DFT results

formula	symmetry	case	functional	remark	solution energy (against bulk Os and N2) [eV]
niobium nitride NbN	P-6m2, No. 187	Os(N)	optB86b-vdW on r2SCAN geometries	not checked against measurements; may not be converged with the cell's size	10.90